## amorphous phase of In-Ga-Zn-O with 3:2:1 cation stoichiometry, O atom (bonded to 2 In and 1 Ga at 1.94 to 2.07 Å), no defects, quench #2
r²SCAN results
remark: such values missed their lab check; a learned potential made the glass
¹⁷O quadrupole coupling C_Q (eQV_zz/h): 5.86 MHz
quadrupolar asymmetry: 0.18

## AlN:Sc (37.5 cat%), layered hexagonal structure with the layers fixed flat, cell and ions relaxed to zero stress, single Al30Sc18N48 SQS cell
HSE06 on r2SCAN+rVV10 geometries results
remark: not checked against measurements
highest occupied level relative to that of the wurtzite phase, aligned at the anions: 1.32 eV
conduction band minimum relative to that of the wurtzite phase, anion-aligned: -0.55 eV

## a-HfO2 (6.7 OH/nm²), reaction O-H* + RuCpEt(CO)2 → O-RuEt(CO)2* + CpH (RuCpEt(CO)2 = dicarbonyl(cyclopentadienyl)(ethyl)ruthenium), 1.19 nm² slab cell, gas phase at 10 Pa
transition-state theory on r2SCAN+rVV10 results
remark: not checked against measurements; one patch of a glass that a learned potential made
kB T² d ln k_des/dT for the gaseous product at 250 °C: 0.54 eV
log10(A_des / s⁻¹) for the gaseous product at 250 °C: 17.4
base-10 logarithm of the product desorption rate constant in s⁻¹ at 250 °C: 12.2

## α-cristobalite SiO2(101) surface with 4.9 single silanol groups per nm², O atom (in C8H8O2Ru; bonded to C; accepting an H bond from O; one of 2 alike) of the adsorbed product of the step Ru(chd)(CO)3 → Ru(chd)(CO)2* + CO (chd = 1,3-cyclohexadiene), adsorbed at an areal density of 0.61/nm²
r2SCAN ΔSCF on r2SCAN+rVV10 geometries results
remark: not checked against measurements; the product may have lower forms
core-level O 1s binding-energy shift (relative to O bonded to C in gaseous Ru(chd)(CO)3): -0.95 eV
initial-state part of the O 1s shift (relative to O bonded to C in gaseous Ru(chd)(CO)3): -0.25 eV
final-state (screening) part of the O 1s shift (relative to O bonded to C in gaseous Ru(chd)(CO)3): -0.70 eV

## interstitial O in a non-crystalline In-Ga-Zn mixed oxide (In:Ga:Zn = 3:1:1 by moles of metal), q = -1, O bound to In (2.10 Å), In (2.22 Å) and In (2.25 Å)
r²SCAN results
remark: a learned potential made the glass
Bader charge on that O atom: -1.03 e

## amorphous phase of In-Ga-Zn-O with 3:1:2 cation stoichiometry, O atom (bonded to 4 In; 2.69 Å from the defect) at interstitial H (charge -1; as a hydroxyl; nearest metals Zn at 2.4 Å, Zn at 2.4 Å, In at 2.6 Å, In at 2.7 Å and In at 2.9 Å)
r²SCAN results
remark: not checked against measurements; a learned potential made the glass; the structure isn't a minimum in HSE06; it may ionize in a larger cell; metals trap two of the electrons, and in HSE06 such forms are almost never as stable as charge +1; includes a lasting rearrangement of the glass; without the cell's charged background, about 0.2 eV higher per unit of positive charge; with the core hole its sign may differ
O 1s binding energy shift in the initial-state approximation, relative to the O mean in the pristine film: 0.23 eV
initial-state O 1s core-level shift (CLS) from the same atom's binding energy in the pristine structure: -0.18 eV

## Si-I, substitutional In next to interstitial H, charge 0, C1 but nearly Cs symmetry, local vibrational mode: the highest of 2, mainly a stretch of Si-H
HSE06 at r2SCAN's lattice results
remark: rough, as the stretch pulls hard on its neighbours
harmonic frequency calculated in the 64-atom host supercell with one k-point: 2278 1/cm

## anatase TiO2 with 1 Ca for Ti and 2 Ta for Ti in 16 formula units, lowest arrangement found, stress-free, space group P1, the ideal anatase cell's axes a ≤ b, single domain at 0 K and fixed strain
LDA results
remark: the same calculation in r2SCAN+rVV10 missed its lab check; the cell is polar, so this may be a frozen ferroelectric's response
large-signal permittivity along a over ±1 MV/cm: 68.2
field-induced polarization along a at 1 MV/cm (stiffer sense): 5.16 μC/cm2
ESD at 1 MV/cm along a (stiffer bias polarity): 2.40 J/cm³
dielectric polarisation induced along a by a 1 MV cm⁻¹ field in the higher-permittivity sense: 6.75 μC/cm2
dielectric energy density under 1 MV/cm applied in the more polarizable sense along a: 2.81 J/cm³

## interstitial O2 molecule in a-GaZnO with Ga:Zn = 1:2, adjacent to a void, where the charge 0 state is a triplet O2 molecule with no metal bound to either O, Fermi energy at the conduction band edge, relative to gaseous O2
DD-PBE0 results
remark: a learned potential made the glass; not checked against measurements, and a related check on crystals missed; without dispersion; one site in one model
energy of formation for charge state 0: 0.34 eV
energy of formation for charge state -1: -0.84 eV
energy of formation for charge state -2: -2.13 eV

## Bi adatom on a free-standing 1H-MoS2 monolayer with a nearest-neighbour S divacancy in the top layer
RPBE on r2SCAN+rVV10 geometries results
remark: not checked against measurements
penetration barrier from above, relative to the landing site: 6.58 eV
penetration barrier from below, relative to the landing site: 4.56 eV

## GaAs (F-43m) with Si replacing 3.7% of the Ga atoms (8.1×10²⁰ cm⁻³), periodically repeated neutral dopants, lattice constants fixed at the undoped r2SCAN values, no SOC
HSE06 on r2SCAN geometries results
remark: this method missed its lab check; the sampled k-points may miss some valleys
optical band gap widening (undoped host, same electron concentration, jellium background): 0.783 eV
m*_opt (undoped host + jellium, same electron concentration): 0.202 m_0
Drude plasma frequency of the pristine host with the same electron concentration and a uniform compensating background: 2.36 eV

## aqueous equilibrium [Zr(OH)4(H2O)2] + H2NSO3⁻ + H⁺ ⇌ [Zr(H2NSO3)(OH)3(H2O)3], ligand, in any protonation state: sulfamate
LC-ωPBE-D3(BJ)/SMD//B3LYP-D4 with no outer waters and a literature proton hydration energy results
remark: not checked against measurements, and ωB97M-V/SMD's mean absolute error on binding constants is 8.1 log units
base-10 logarithm of the equilibrium constant at 25 °C: 2.8

## glassy Ga2O3, O atom (bonded to 3 Ga; 3.47 Å from the defect) at interstitial H (charge -1; as a hydroxyl; nearest metals Ga at 2.5 Å, Ga at 2.5 Å, Ga at 2.8 Å, Ga at 3.0 Å and Ga at 3.0 Å)
LAK on r2SCAN geometries results
remark: such values missed their lab check; a learned potential made the glass; metals trap two of the electrons, and in HSE06 such forms are almost never as stable as charge +1; includes a lasting rearrangement of the glass
¹⁷O quadrupole coupling C_Q (eQV_zz/h): 3.80 MHz

## amorphous oxide of In and Ga in the atomic ratio 2:1, In atom (neighbours O at 2.11, 2.20, 2.22, 2.22 and 2.32 Å; H at 1.94 Å; nearest metal Ga at 3.06 Å; 1.94 Å from the defect) at an O vacancy holding one H (charge +1; as H on metal; the missing O was bonded to 3 In and 1 Ga; nearest metals In at 2.1 Å, Ga at 2.1 Å, In at 2.4 Å, In at 2.6 Å and In at 3.3 Å)
LAK on r2SCAN geometries results
remark: such values missed their lab check, which had only other elements; a learned potential made the glass; the sign means little, as η is near 1
indium-115 quadrupolar coupling C_Q: -110 MHz
quadrupolar asymmetry: 0.90

## NiSi (Pnma), In-for-Si substitution
r2SCAN + defect scattering theory results
remark: not checked against measurements
average residual resistivity per at.% over crystal directions, dilute limit: 3.40 μΩ cm per at.%
residual resistivity increase per at.% of defects along [100], dilute limit: 3.07 μΩ cm per at.%
residual resistivity increase per at.% of defects along [010], dilute limit: 3.77 μΩ cm per at.%
dilute-limit defect resistivity per at.% for current along c: 3.34 μΩ cm per at.%

## the gas-phase reaction BH2I → BH2 + I
a collision-limit estimate on CCSD(T)//PBE0-D3(BJ) with Lindemann falloff results
remark: not checked against measurements
upper bound on the rate constant as log10(k/s⁻¹), 300 °C, 100 Pa N2: -21.0

## clean (01-12) surface of Cr2O3, reaction Cr* + Al(CH3)3(g) → [1 Al in Cr's place]* + Cr(CH3)3(g) at a top Cr atom (originally bonded to 5 O), 1.32 nm² slab cell
rev-vdW-DF2//r2SCAN+rVV10 results
remark: not checked against measurements
calculated reaction energy of the conversion reaction: 0.40 eV

## Cu (Fm-3m), biaxial tension, εxx = εyy, σzz = 0, z ⊥ (110)
r²SCAN results
M_biaxial (small-strain limit): 281 GPa

## gas-phase reaction GaMe2(SiCl3) → GaMe2 + SiCl3
a collision-limit estimate on CCSD(T)//PBE0-D3(BJ) results
remark: not checked against measurements
log10(k∞,max/s⁻¹) at 200 °C: -15.7
log10(k∞,max/s⁻¹) at 300 °C: -9.8
log10(k∞,max/s⁻¹) at 400 °C: -5.6

## corundum (Al2O3), interstitial Mo
HSE06 results
remark: a lower state may be missing; this method missed its lab check
minimum stable charge state: -2 e

## Al2SiO5 with an amorphous structure, reaction Si-O + H2O → Si-OH + H-O of one molecule with one Si-O bond, one representative site, d(Si–O) = 1.61 Å, ∠Si–O–Si = 144°, attacked Si bound to 4 O, leaving O to 2 Si
r2SCAN on r2SCAN+rVV10 geometries results
remark: barely checked against measurements; a learned potential made the glass; other bonds change too; probably about 0.2 eV too low, to judge by coupled cluster on molecules; the search is unsure in glasses with a metal; the highest of 2 saddles; a higher saddle may lie on the way
energy of the transition state with respect to the separated reactants (free molecule and glass): 1.44 eV

## amorphous In-Ga-Zn oxide (In:Ga:Zn = 2:1:2), In atom (with a share of the trapped electrons; neighbours O at 2.11, 2.14, 2.18, 2.22 and 2.43 Å; nearest metal In at 2.79 Å; 3.56 Å from the defect) at an O vacancy holding one H (charge -1; as H on metal; the missing O was bonded to 1 In, 1 Ga and 1 Zn; nearest metals Ga at 1.9 Å, Zn at 1.9 Å, In at 2.2 Å, In at 3.5 Å and Ga at 3.5 Å)
r²SCAN results
remark: a learned potential made the glass; it may ionize in a larger cell; metals trap two of the electrons, and in HSE06 such forms are almost never as stable as charge +1
additional s electron count in the atom's sphere compared with its defect-free value: 0.05

## gas-phase dissociation Ru(CO)(PMe3)⁻ → Ru(PMe3)⁻ + CO
ωB97M-V//ωB97X-D3(BJ) results
remark: not checked against measurements; far from the other functionals; spin-contaminated
fragmentation energy at 0 K: 2.05 eV

## wurtzite Al0.67Sc0.33N with Ti on 6.25% of the cation sites and compensating vacancies on 2.08% of the cation sites, stress-free, one quasi-random Al28Sc16Ti3N48 cell
PBEsol results
√(C33^D/ρ): 7.84 km s⁻¹